Relaxed structures from a DFT study of a C vacancy near the interface of SiO2 on 4H-SiC(1-100)

They can include metastable forms and reference structures, such as a clean host or a free molecule. Learned potentials proposed many of the starting structures, and made any amorphous part.

A periodic cell (C79H4O69Si112, charge +1, net moment 1 μB), relaxed in HSE06:
264
Lattice="12.3112 0 0 0 10.0772 0 -0.1149 0.7693 25.09" pbc="T T T"
Si 7.623 5.14 0.18
Si 4.523 5.255 0.172
C 7.764 7.047 0.209
C 4.605 7.168 0.163
H 3.038 10.01 0.186
Si 1.48 5.276 0.325
C 1.489 7.165 0.258
Si 10.755 5.119 0.355
C 10.742 7.01 0.391
C 6.073 4.546 1.046
Si 6.164 7.746 1.046
Si 6.096 2.659 1.143
Si 3.026 2.771 1.125
C 9.153 4.51 1.124
Si 3.057 7.745 1.137
Si 12.298 2.632 1.17
Si 9.187 2.664 1.235
C 12.302 4.518 1.189
C 3.036 4.663 1.194
Si 9.209 7.731 1.213
Si 12.281 7.743 1.198
C 3.045 9.613 1.21
C 6.167 9.624 1.179
C 9.195 9.621 1.205
C 12.236 9.621 1.213
Si 4.592 0.187 2.028
C 1.532 2.074 2.04
C 4.551 2.084 2.01
Si 7.665 0.137 2.105
Si 1.501 0.182 2.051
Si 10.727 0.17 2.108
C 7.634 2.035 2.076
C 10.744 2.063 2.084
Si 6.096 5.179 2.85
Si 9.189 5.172 2.899
C 3.055 7.128 2.934
C 6.133 7.079 2.853
Si 3.043 5.24 2.951
Si 12.284 5.189 2.954
C 9.206 7.069 2.98
C 12.279 7.091 2.964
C 7.639 4.542 3.747
Si 1.514 2.701 3.817
Si 4.568 2.697 3.797
Si 7.651 2.666 3.818
Si 10.744 2.693 3.838
C 1.512 4.592 3.848
C 4.585 4.588 3.807
C 10.726 4.581 3.821
Si 1.513 7.744 3.831
Si 4.604 7.748 3.783
Si 7.642 7.657 3.789
Si 10.744 7.73 3.85
C 1.501 9.63 3.831
C 4.598 9.631 3.812
C 7.667 9.554 3.897
C 10.735 9.613 3.867
Si 3.048 0.183 4.701
Si 6.119 0.179 4.713
Si 9.211 0.174 4.746
Si 12.284 0.186 4.728
C 3.045 2.077 4.702
C 6.114 2.068 4.691
C 9.196 2.071 4.719
C 12.282 2.081 4.714
Si 7.639 5.178 5.493
Si 1.506 5.233 5.616
Si 4.592 5.232 5.575
Si 10.728 5.238 5.592
C 1.516 7.129 5.615
C 4.658 7.132 5.574
C 10.698 7.131 5.625
C 6.127 4.615 6.448
Si 3.043 2.716 6.467
Si 6.13 2.709 6.453
Si 9.2 2.721 6.485
Si 12.279 2.724 6.481
C 3.057 4.61 6.489
C 9.182 4.641 6.461
C 12.262 4.616 6.492
Si 3.073 7.755 6.492
Si 6.157 7.804 6.524
Si 12.275 7.76 6.518
C -0.029 9.644 6.504
C 3.055 9.639 6.481
C 6.146 9.66 6.49
C 9.225 9.686 6.527
Si 9.225 7.834 6.585
C 4.593 2.095 7.322
C 1.498 2.094 7.353
C 7.664 2.107 7.356
C 10.75 2.124 7.395
Si 1.512 10.276 7.378
Si 4.585 10.278 7.362
Si 7.679 10.299 7.391
Si 10.77 10.303 7.412
Si 6.133 5.231 8.228
C 6.174 7.123 8.245
Si 3.058 5.234 8.279
Si 9.204 5.246 8.261
Si 12.262 5.24 8.281
C -0.036 7.134 8.291
C 3.073 7.129 8.267
C 9.213 7.136 8.299
Si 1.49 2.713 9.125
Si 4.598 2.72 9.078
Si 7.667 2.727 9.129
C 1.492 4.604 9.141
C 7.659 4.613 9.092
Si 4.625 7.75 9.142
C 4.604 9.63 9.118
C 7.687 9.654 9.148
Si 10.755 2.736 9.189
C 4.616 4.609 9.154
C 10.725 4.626 9.203
Si 1.52 7.759 9.155
Si 7.684 7.772 9.179
Si 10.748 7.772 9.203
C 1.507 9.645 9.153
C 10.764 9.66 9.18
C 3.057 2.061 9.903
C 6.113 2.087 9.953
C 9.2 2.099 10.017
Si 3.065 10.243 10.01
Si 6.133 10.283 9.998
C -0.011 2.115 10.102
Si -0.014 10.289 10.092
Si 9.225 10.296 10.055
Si 7.651 5.251 10.845
Si 1.485 5.249 10.913
C 1.524 7.14 10.926
C 4.677 7.128 10.918
C 7.685 7.15 10.943
Si 4.654 5.233 10.973
Si 10.719 5.274 11.019
C 10.716 7.169 10.998
Si 3.04 2.714 11.604
Si 6.07 2.691 11.709
C 3.039 4.602 11.727
Si 9.214 2.702 11.793
C 6.21 4.564 11.844
C 9.122 4.581 11.778
Si 3.117 7.711 11.766
Si -0.022 7.778 11.812
Si 6.18 7.823 11.835
C 3.081 9.583 11.785
C 6.143 9.695 11.756
C 9.227 9.715 11.836
Si -0.008 2.768 11.922
C -0.043 4.664 11.919
Si 9.179 7.839 11.881
C -0.012 9.642 11.882
C 1.62 2.066 12.645
C 4.518 2.107 12.579
C 7.608 2.138 12.628
Si 4.596 10.296 12.647
C 10.741 2.103 12.709
Si 1.578 10.236 12.69
Si 7.653 10.35 12.67
Si 10.769 10.309 12.795
O 8.693 4.963 13.127
O 3.295 6.935 13.211
O 12.24 7.113 13.306
Si 2.994 5.348 13.436
Si 7.155 4.463 13.513
O 6.386 7.523 13.457
O 8.971 7.585 13.505
Si 0.083 5.519 13.614
H 10.675 2.494 13.733
O 2.126 2.545 13.922
O 7.316 2.852 13.862
H 4.635 9.842 14.05
Si 3.765 2.793 14.117
O 1.569 5.263 14.173
O 1.743 9.726 14.214
O 7.61 9.743 14.18
O 4.005 4.416 14.304
Si 7.657 8.117 14.336
O 10.825 9.841 14.36
O 6.625 5.136 14.841
O 11.396 5.094 14.804
O 4.2 2.096 15.477
O 2.801 7.75 15.739
Si 1.772 9.01 15.664
O 7.656 7.839 15.923
O 0.244 8.539 15.947
Si 11.192 9.422 15.891
Si 11.35 4.687 16.372
Si 6.112 5.17 16.373
O 11.03 3.104 16.454
O 5.08 6.416 16.462
O 9.96 8.686 16.599
O 2.296 10.104 16.746
O 11.52 0.628 16.79
Si 3.991 7.533 16.833
Si 4.21 2.843 16.916
O 5.496 3.792 16.948
O 2.966 3.855 17.101
O 0.467 4.931 17.13
O 10.145 5.455 17.102
O 4.632 9.028 17.091
O 7.445 5.271 17.225
Si 8.512 8.359 17.239
Si 11.703 2.04 17.469
O 0.939 2.429 17.713
Si 3.602 10.153 17.716
Si 1.542 3.926 17.837
O 4.198 1.571 17.92
Si 8.804 5.534 18.002
O 7.783 9.64 17.967
O 3.253 7.117 18.218
O 8.676 7.142 18.329
O 11.037 2.136 18.929
O 8.869 4.368 19.144
O 3.199 9.606 19.188
O 1.81 4.332 19.375
Si 8.007 10.207 19.503
Si 3.331 8.028 19.556
O 9.573 9.789 19.651
O 7.877 1.788 19.781
O 4.804 7.774 20.16
Si 8.546 3.252 20.305
O 11.691 8.173 20.369
Si 11.271 2.169 20.529
O 2.077 7.637 20.47
O 6.997 9.32 20.471
Si 10.664 9.383 20.763
Si 1.2 4.341 20.867
O 0.186 3.094 21.013
O 11.517 0.656 21.062
O 9.894 2.802 21.086
O 0.401 5.746 21.056
Si 0.611 7.353 21.072
Si 6.101 8.071 21.066
O 6.931 6.684 21.248
O 7.772 4.182 21.429
O 2.423 4.136 21.949
O 9.683 8.97 21.975
Si 7.79 5.643 22.157
O 9.229 6.416 22.371
O 5.489 8.341 22.535
O 0.621 7.883 22.59
Si 9.371 7.878 23.084
O 2.931 8.955 23.143
Si 2.731 4.492 23.492
Si 4.47 8.913 23.619
O 7.302 5.456 23.711
Si 1.401 8.776 23.659
O 0.765 10.287 23.711
O 4.081 5.402 23.76
O 4.96 10.474 23.768
O 10.491 0.842 23.924
O 7.646 0.867 23.886
O 1.451 5.403 23.923
O 8.002 8.224 23.936
H 10.702 5.48 24.034
O 10.635 8.101 24.083
Si 11.981 1.019 24.583
Si 6.172 1.091 24.57
Si 9.067 1.176 24.62
O 2.854 3.251 24.575
O -0.098 2.636 24.787
O 5.96 2.696 24.76
O 9.077 2.795 24.83

A periodic cell (C79H4O69Si112), relaxed in HSE06:
264
Lattice="12.3112 0 0 0 10.0772 0 -0.1149 0.7693 25.09" pbc="T T T"
Si 7.626 5.112 0.171
Si 4.525 5.231 0.169
C 7.767 7.02 0.194
C 4.603 7.143 0.156
H 3.044 9.993 0.195
Si 10.761 5.093 0.345
Si 1.482 5.258 0.332
C 1.492 7.147 0.266
C 10.747 6.986 0.374
C 6.074 4.51 1.025
Si 6.165 7.713 1.044
Si 6.103 2.623 1.143
Si 3.03 2.752 1.132
C 9.159 4.474 1.098
Si 9.184 2.627 1.233
Si 12.297 2.613 1.177
C 12.304 4.5 1.191
C 3.039 4.645 1.196
Si 3.064 7.725 1.15
Si 9.215 7.697 1.202
Si 12.277 7.722 1.207
C 3.048 9.594 1.218
C 6.168 9.59 1.183
C 9.197 9.587 1.21
C 12.237 9.601 1.221
Si 4.598 0.164 2.04
C 1.533 2.058 2.043
C 4.553 2.063 2.012
Si 7.667 0.076 2.132
Si 10.723 0.147 2.119
Si 1.504 0.165 2.059
C 7.637 1.981 2.073
C 10.745 2.041 2.085
Si 6.097 5.146 2.828
C 6.131 7.041 2.819
Si 9.195 5.139 2.873
C 9.22 7.032 2.938
C 3.064 7.115 2.947
Si 3.05 5.227 2.957
Si 12.282 5.176 2.96
C 12.278 7.078 2.975
C 7.643 4.489 3.699
Si 7.654 2.638 3.806
Si 1.516 2.693 3.823
Si 4.577 2.684 3.802
Si 10.739 2.677 3.842
C 1.514 4.583 3.85
C 4.591 4.574 3.806
C 10.725 4.564 3.819
Si 7.647 7.491 3.836
Si 1.515 7.735 3.839
Si 4.633 7.73 3.792
C 1.503 9.622 3.838
C 4.605 9.618 3.82
Si 10.721 7.711 3.856
C 7.667 9.473 3.927
C 10.731 9.598 3.874
Si 3.055 0.176 4.707
Si 6.131 0.153 4.733
Si 12.279 0.177 4.732
C 3.048 2.072 4.704
C 6.121 2.053 4.692
C 9.193 2.053 4.72
C 12.282 2.074 4.716
Si 9.2 0.147 4.763
Si 7.645 5.277 5.385
Si 1.508 5.242 5.616
Si 4.616 5.254 5.572
Si 10.711 5.254 5.589
C 1.517 7.137 5.625
C 10.636 7.144 5.64
C 4.723 7.15 5.593
Si 6.143 2.739 6.444
C 6.156 4.652 6.424
C 9.163 4.667 6.439
Si 3.049 2.73 6.465
Si 9.191 2.746 6.476
Si 12.275 2.735 6.478
C 3.065 4.626 6.483
C 12.259 4.629 6.486
Si 3.106 7.763 6.491
Si 12.241 7.765 6.516
C 3.06 9.649 6.489
C 6.14 9.696 6.522
C 12.277 9.651 6.51
Si 6.314 7.836 6.581
Si 9.062 7.845 6.618
C 9.222 9.705 6.552
C 4.598 2.123 7.321
Si 10.76 0.238 7.413
Si 7.677 0.254 7.399
C 1.499 2.106 7.351
C 7.665 2.135 7.364
C 10.746 2.141 7.393
Si 1.511 10.283 7.375
Si 4.591 10.3 7.367
Si 6.141 5.26 8.216
Si 9.196 5.269 8.248
Si 3.062 5.25 8.273
Si 12.258 5.254 8.274
C 3.075 7.144 8.273
C 6.16 7.144 8.301
C 12.269 7.146 8.295
C 9.213 7.153 8.34
Si 1.49 2.727 9.119
Si 4.599 2.74 9.074
Si 7.667 2.749 9.128
C 1.491 4.618 9.137
C 7.659 4.631 9.095
Si 1.518 7.772 9.147
C 4.599 9.65 9.13
Si 10.752 2.752 9.183
C 4.62 4.627 9.151
C 10.72 4.641 9.198
Si 4.625 7.765 9.156
Si 7.68 7.782 9.208
Si 10.741 7.784 9.209
C 1.505 9.659 9.156
C 7.685 9.67 9.163
C 10.763 9.675 9.188
C 3.056 2.077 9.902
C 6.112 2.103 9.955
C 9.2 2.115 10.021
Si 3.062 10.258 10.01
Si 6.131 10.299 10.002
C -0.011 2.13 10.101
Si -0.016 10.303 10.09
Si 9.223 10.31 10.058
Si 7.65 5.268 10.844
Si 1.483 5.264 10.905
C 4.668 7.145 10.939
C 1.52 7.155 10.925
Si 4.654 5.252 10.968
Si 10.715 5.29 11.012
C 7.683 7.165 10.975
C 10.716 7.184 11.012
Si 3.038 2.729 11.598
Si 6.07 2.707 11.706
C 3.037 4.616 11.726
Si 9.213 2.718 11.791
C 6.209 4.579 11.847
C 9.121 4.596 11.779
Si 3.109 7.725 11.772
Si -0.023 7.79 11.815
Si 6.173 7.837 11.848
C 3.076 9.598 11.791
C 6.14 9.711 11.767
C 9.225 9.729 11.846
Si -0.009 2.782 11.915
C -0.045 4.678 11.915
Si 9.18 7.852 11.894
C -0.013 9.656 11.886
C 1.618 2.082 12.644
C 4.516 2.123 12.579
C 7.606 2.154 12.631
Si 4.591 10.312 12.647
C 10.741 2.119 12.709
Si 1.574 10.253 12.688
Si 7.651 10.365 12.675
Si 10.767 10.324 12.793
O 8.694 4.978 13.13
O 3.272 6.949 13.222
O -0.06 7.125 13.313
Si 2.987 5.358 13.433
Si 7.155 4.479 13.508
O 6.378 7.543 13.476
O 8.972 7.604 13.523
Si 0.084 5.528 13.607
H 10.677 2.511 13.733
O 2.124 2.556 13.924
O 7.317 2.869 13.866
Si 3.763 2.807 14.111
H 4.626 9.865 14.054
O 1.565 5.261 14.176
O 1.735 9.749 14.22
O 7.609 9.762 14.191
O 4.001 4.43 14.307
Si 7.654 8.136 14.342
O 10.825 9.857 14.364
O 6.63 5.147 14.845
O 11.396 5.103 14.801
O 4.196 2.109 15.475
O 2.799 7.766 15.737
Si 1.768 9.025 15.66
O 7.653 7.85 15.931
Si 11.191 9.431 15.887
O 0.243 8.548 15.951
Si 11.347 4.694 16.365
Si 6.109 5.181 16.369
O 11.028 3.11 16.452
O 5.077 6.428 16.461
O 9.963 8.692 16.601
O 11.517 0.633 16.795
Si 3.989 7.547 16.828
O 2.292 10.114 16.751
Si 4.205 2.855 16.91
O 5.489 3.806 16.949
O 2.96 3.866 17.1
O 0.459 4.938 17.136
O 10.137 5.458 17.092
O 4.631 9.041 17.089
O 7.434 5.283 17.236
Si 8.515 8.363 17.24
Si 11.7 2.047 17.468
O 0.936 2.435 17.712
Si 3.6 10.164 17.716
Si 1.537 3.934 17.838
O 4.194 1.584 17.918
Si 8.802 5.537 18
O 7.784 9.641 17.971
O 3.25 7.129 18.212
O 8.683 7.145 18.331
O 11.035 2.14 18.928
O 8.875 4.364 19.134
O 3.203 9.615 19.189
O 1.811 4.331 19.376
Si 8.01 10.204 19.507
Si 3.335 8.035 19.554
O 9.578 9.79 19.65
O 7.878 1.786 19.775
O 4.812 7.778 20.144
Si 8.545 3.249 20.298
O 11.702 8.176 20.364
Si 11.269 2.169 20.529
O 2.083 7.638 20.466
O 7 9.318 20.474
Si 10.668 9.379 20.764
Si 1.202 4.34 20.87
O 0.182 3.096 21.009
O 0.405 5.747 21.049
O 11.517 0.656 21.059
O 9.891 2.801 21.083
Si 0.619 7.354 21.074
Si 6.103 8.065 21.066
O 6.934 6.678 21.233
O 7.762 4.177 21.41
O 2.419 4.126 21.95
O 9.686 8.952 21.965
Si 7.79 5.636 22.147
O 9.236 6.399 22.344
O 5.48 8.321 22.528
O 0.628 7.876 22.59
Si 9.382 7.855 23.075
O 2.93 8.942 23.141
Si 2.728 4.477 23.499
Si 4.468 8.89 23.626
O 7.305 5.439 23.693
Si 1.404 8.761 23.672
O 0.765 10.271 23.717
O 4.078 5.384 23.751
O 4.966 10.447 23.769
O 7.648 0.83 23.89
O 10.493 0.81 23.929
O 1.449 5.39 23.924
O 8.008 8.19 23.916
H 10.727 5.459 24.022
O 10.652 8.07 24.061
Si 11.979 0.998 24.596
Si 6.177 1.057 24.582
Si 9.067 1.141 24.632
O 2.85 3.235 24.576
O -0.1 2.615 24.79
O 5.961 2.663 24.757
O 9.079 2.76 24.825

A periodic cell (C79H4O69Si112, charge -1, net moment 1 μB), relaxed in HSE06:
264
Lattice="12.3112 0 0 0 10.0772 0 -0.1149 0.7693 25.09" pbc="T T T"
Si 7.603 5.178 0.221
Si 4.506 5.29 0.191
C 7.731 7.082 0.232
C 4.572 7.203 0.15
H 3.01 10.039 0.187
Si 1.452 5.3 0.339
C 1.45 7.191 0.259
Si 10.719 5.162 0.408
C 10.694 7.05 0.458
Si 3.007 2.791 1.14
C 6.051 4.584 1.066
Si 3.025 7.769 1.141
Si 6.129 7.779 1.063
Si 6.077 2.702 1.154
Si 12.272 2.654 1.187
C 12.279 4.541 1.201
C 9.127 4.559 1.173
C 3.012 4.685 1.195
Si 12.247 7.768 1.229
C 3.019 9.637 1.208
C 12.21 9.645 1.223
C 6.145 9.665 1.173
C 9.166 9.659 1.216
Si 9.162 2.711 1.261
Si 9.144 7.765 1.306
Si 4.571 0.209 2.034
C 1.51 2.092 2.045
C 4.53 2.108 2.01
Si 1.479 0.199 2.061
Si 7.641 0.21 2.109
Si 10.698 0.19 2.129
C 7.609 2.103 2.08
C 10.723 2.086 2.096
C 6.08 7.12 2.82
Si 6.095 5.231 2.894
C 3.009 7.144 2.917
Si 9.141 5.233 2.975
Si 12.26 5.206 2.977
Si 3.027 5.258 2.961
C 12.241 7.105 2.978
C 9.09 7.128 3.096
Si 1.499 2.708 3.829
Si 4.555 2.72 3.802
Si 7.635 2.72 3.85
C 4.568 4.603 3.807
C 7.623 4.599 3.829
C 10.71 4.593 3.839
Si 1.483 7.746 3.841
Si 4.566 7.748 3.775
C 1.483 9.636 3.833
C 4.579 9.644 3.806
C 7.645 9.679 3.847
Si 10.724 2.707 3.856
C 1.497 4.597 3.852
Si 10.694 7.731 3.891
C 10.717 9.62 3.878
Si 7.44 7.799 3.966
Si 3.039 0.183 4.7
Si 6.11 0.219 4.706
Si 12.266 0.181 4.735
C 3.032 2.079 4.7
C 6.09 2.1 4.687
C 9.188 2.079 4.729
C 12.271 2.08 4.72
Si 9.183 0.18 4.75
C 4.592 7.112 5.545
Si 1.513 5.223 5.626
Si 4.603 5.229 5.582
Si 10.743 5.214 5.622
Si 7.704 5.252 5.644
C 1.515 7.115 5.616
C 10.751 7.099 5.644
Si 6.282 7.757 6.188
Si -0.03 2.697 6.493
Si 3.05 2.699 6.47
Si 6.13 2.702 6.455
Si 9.221 2.686 6.504
C 9.244 4.548 6.515
C -0.028 4.586 6.508
C 3.063 4.587 6.491
C 6.124 4.572 6.464
Si -0.028 7.731 6.515
Si 3.08 7.732 6.468
Si 9.174 7.685 6.526
C -0.021 9.618 6.503
C 3.055 9.622 6.473
C 6.144 9.65 6.457
C 9.224 9.622 6.513
C 4.593 2.065 7.318
C 7.67 2.07 7.35
Si 4.61 10.246 7.332
C 1.507 2.068 7.355
C 10.769 2.065 7.406
Si 10.76 10.246 7.396
Si 1.52 10.251 7.368
Si 7.679 10.253 7.354
C 6.228 7.117 8.104
Si 6.156 5.232 8.197
Si -0.029 5.215 8.285
Si 3.079 5.216 8.269
Si 9.24 5.211 8.273
C -0.007 7.107 8.298
C 3.092 7.109 8.252
C 9.264 7.096 8.312
Si 1.508 2.687 9.117
Si 4.615 2.7 9.058
Si 7.68 2.7 9.106
C 1.514 4.577 9.145
C 4.638 4.592 9.148
C 7.676 4.584 9.088
Si 1.548 7.732 9.142
Si 4.689 7.722 9.053
Si 7.703 7.734 9.108
C 1.524 9.618 9.149
C 4.624 9.603 9.096
C 7.702 9.622 9.129
Si 10.773 2.699 9.182
C 10.756 4.589 9.225
Si 10.766 7.735 9.194
C 10.78 9.624 9.179
C 3.077 2.036 9.897
C 6.127 2.06 9.943
C 9.213 2.069 10.012
Si 3.091 10.214 9.984
Si 6.152 10.254 9.966
Si 9.235 10.263 10.029
C 0.01 2.085 10.105
Si 0.001 10.259 10.075
Si 7.671 5.228 10.824
Si 1.508 5.225 10.905
Si 4.678 5.214 10.946
C 1.549 7.115 10.923
C 4.71 7.106 10.869
C 7.702 7.127 10.912
Si 10.742 5.248 11.02
C 10.744 7.14 11.007
Si 3.061 2.689 11.588
Si 6.09 2.669 11.687
C 3.064 4.578 11.721
Si 3.154 7.685 11.729
C 6.162 9.672 11.737
Si 9.229 2.679 11.776
C 6.229 4.541 11.836
C 9.14 4.559 11.776
Si 0.003 7.752 11.806
Si 6.203 7.798 11.797
C 3.104 9.557 11.771
C 9.242 9.688 11.824
Si 0.012 2.741 11.912
C -0.017 4.639 11.927
Si 9.195 7.811 11.854
C 0.007 9.616 11.877
C 1.642 2.042 12.637
C 4.539 2.083 12.572
C 7.623 2.117 12.618
Si 4.618 10.271 12.623
Si 7.668 10.328 12.645
C 10.757 2.08 12.699
Si 1.599 10.213 12.666
Si 10.783 10.285 12.772
O 8.71 4.932 13.131
O 3.342 6.913 13.187
O -0.031 7.097 13.311
Si 3.026 5.329 13.416
O 6.401 7.503 13.435
Si 7.167 4.438 13.492
O 8.983 7.563 13.49
Si 0.121 5.502 13.605
H 10.687 2.468 13.724
O 2.145 2.517 13.919
O 7.328 2.828 13.857
H 4.656 9.823 14.031
Si 3.784 2.771 14.098
O 1.607 5.254 14.174
O 1.756 9.713 14.203
O 7.623 9.727 14.164
O 4.025 4.394 14.303
Si 7.668 8.101 14.306
O 10.837 9.832 14.355
O 6.64 5.112 14.831
O 11.434 5.092 14.811
O 4.206 2.084 15.474
Si 1.781 9.002 15.645
O 2.808 7.74 15.733
O 7.67 7.838 15.907
Si 11.202 9.422 15.879
O 0.254 8.538 15.952
Si 11.366 4.686 16.371
Si 6.12 5.156 16.353
O 11.044 3.103 16.459
O 5.086 6.403 16.46
O 9.972 8.694 16.604
O 2.308 10.095 16.733
O 11.532 0.627 16.786
Si 3.996 7.521 16.826
Si 4.216 2.834 16.905
O 5.502 3.785 16.947
O 2.973 3.844 17.116
O 0.474 4.927 17.15
O 10.154 5.449 17.101
O 4.641 9.014 17.088
O 7.448 5.264 17.217
Si 8.516 8.363 17.223
Si 11.71 2.036 17.473
O 0.946 2.424 17.732
Si 3.611 10.144 17.704
O 4.209 1.561 17.913
Si 1.551 3.922 17.854
Si 8.806 5.534 17.993
O 7.791 9.642 17.967
O 3.252 7.111 18.211
O 8.677 7.143 18.314
O 11.036 2.133 18.929
O 8.865 4.374 19.142
O 3.201 9.602 19.176
O 1.82 4.335 19.389
Si 8 10.212 19.509
Si 3.327 8.024 19.551
O 9.563 9.795 19.67
O 7.872 1.799 19.787
O 4.801 7.766 20.145
Si 8.54 3.27 20.317
O 11.679 8.185 20.368
Si 11.268 2.176 20.531
O 2.065 7.645 20.459
O 6.98 9.327 20.464
Si 10.655 9.391 20.786
Si 1.2 4.356 20.881
O 0.181 3.108 21.006
O 0.393 5.761 21.049
O 11.515 0.665 21.062
O 9.893 2.815 21.082
Si 0.601 7.37 21.079
Si 6.081 8.081 21.078
O 6.913 6.699 21.271
O 7.779 4.213 21.436
O 2.412 4.16 21.965
O 9.684 8.987 22.001
Si 7.786 5.67 22.191
O 9.218 6.458 22.381
O 5.438 8.376 22.519
O 0.601 7.91 22.587
Si 9.346 7.912 23.128
O 2.895 8.999 23.138
Si 2.716 4.522 23.518
Si 4.436 8.951 23.628
O 7.305 5.48 23.737
Si 1.369 8.805 23.675
O 0.722 10.31 23.709
O 4.067 5.428 23.769
O 4.947 10.508 23.753
O 7.626 0.914 23.89
O 10.463 0.887 23.925
O 1.431 5.434 23.925
O 7.963 8.246 23.947
H 10.656 5.547 24.077
O 10.584 8.149 24.144
Si 11.949 1.044 24.602
Si 6.148 1.129 24.581
Si 9.044 1.216 24.646
O 2.829 3.272 24.581
O 5.936 2.737 24.762
O 12.193 2.66 24.795
O 9.06 2.837 24.85
